At the MS2 level, a two-dimensional crystal of Ge1 Sb2 Se4 (parallel-stacked bilayer, Se on top of Se) shows a computed Eg of 0.00 eV. According to r²SCAN, Ba4 Pd1 Pt1 Sr6 (Pmmm, orthorhombic) (periodic 1/1 multilayer) has an electronic density of states near the Fermi level (within about 0.4 eV) of 0.959 states/eV per atom. According to GGA-PBEsol, Mo1 Ni4 V1 (Pmmm, orthorhombic) (periodic 1/1 multilayer) has a formation energy from the elements of -0.18 eV per atom. At the v2-sregTM level, CaAg2 (P6/mmm) shows a reflectance at 589 nm of 71.29 %, a refractive index at 589 nm of 1.555, an extinction coefficient κ (λ = 589 nm) of 3.890, a refractive index at 193 nm of 0.951 and an extinction coefficient κ (λ = 193 nm) of 1.417. According to r²SCAN, Cs2 I6 Mo1 (P-3m1, trigonal) has a density ρ of 4.791 g/cm^3, an average nearest-neighbor distance of 3.065 Å, a unit cell dimension a of 8.140 Å, a unit cell dimension c of 6.784 Å and a mean nearest-neighbor distance dNN(I) of 2.783 Å. According to RPA@r2SCAN, TiB (Pnma) has a formation energy from the elements of -0.84 eV per atom. Measurements on it find a formation enthalpy of -160 kJ/mol (298 K). At the r2SCAN+SOC level, Hf2TaNbSi2 (Pma2) (1 + 1 superlattice) shows an electronic density of states near the Fermi level (within about 0.4 eV) of 0.505 states/eV per atom. According to HSE, CdHgTe2 (P3m1) (3 + 3 superlattice) has a computed Eg of 0.52 eV. According to PET-MAD-S 1.6+D3(BJ) (machine-learned potential), SnSeS (P3m1) (4 + 4 superlattice) has an average volume per atom of 24.4 A^3/atom. At the HSE level, Sc3TiPt2 (P4/mmm) shows an electronic density of states near the Fermi level (within about 0.4 eV) of 0.663 states/eV per atom. According to SG4, Ca2PtRhSi2 (P-4m2) (1 + 1 superlattice) has a formation energy from the elements of -0.85 eV per atom. According to N12, As1 In2 Li1 S2 (I-4m2, tetragonal) has a formation energy from the elements of -0.59 eV per atom. At the GAM level, Nb4Te4SeS (P2/m) (2 + 2 superlattice) shows a computed Eg of 0.00 eV. At the HSE level, Cu5 Mn2 Ni5 (Pmm2, orthorhombic) (periodic 1/1 multilayer) (remark: not the ground state) shows a total magnetic moment per atom of 0.95 Bohr magnetons per atom. According to r²SCAN, Zr4Co4NiPd (Pmmm) (1 + 1 superlattice) has an average volume per atom of 15.4 A^3/atom. At the CHGNet 0.3.0 (machine-learned potential) level, MgZnS2 (P3m1) (1 + 1 superlattice) shows a compression modulus of 52 GPa. According to PBEsol+D3, Ag1 Au2 Bi2 In1 (P-4m2, tetragonal) has an electronic density of states near the Fermi level (within about 0.4 eV) of 0.370 states/eV per atom. At the vdW-DF-C09 level, Rh2 S2 Si1 Sn1 (P21, monoclinic) (periodic 2/2 multilayer) (remark: doubtful: it includes the strain energy of another functional's geometry) shows a formation energy from the elements of -0.65 eV per atom. At the PET-OMat-S (machine-learned potential) level, C1 Cd1 Hf2 (Cmcm, orthorhombic) shows a formation energy from the elements of -0.60 eV per atom. At the GGA-PBEsol level, B1 Cr1 Mo1 (P4/mbm, tetragonal) (periodic 1/1 multilayer) shows a compression modulus of 306 GPa. According to GGA-PBEsol, Cd1 F6 K2 Zn1 (P4/mmm, tetragonal) (periodic 1/1 multilayer) has a density ρ of 4.036 g/cm^3, an average nearest-neighbor distance of 2.223 Å, a unit cell dimension a of 4.259 Å, a unit cell dimension c of 8.391 Å, an average distance between Zn and its 6 nearest neighbours of 2.067 Å and an average distance between Cd and its 6 nearest neighbours of 2.171 Å. According to HSE, ZnInAsSe (R3m) has an average volume per atom of 26.0 A^3/atom. According to GGA-PBEsol, Pt2 Si4 Ti1 Zr1 (Amm2, orthorhombic) (periodic 1/1 multilayer) has an average volume per atom of 15.7 A^3/atom. According to rMS-RPBEl, Au2 Ta5 V1 (P-4m2, tetragonal) has a total magnetic moment per atom of 0.26 Bohr magnetons per atom.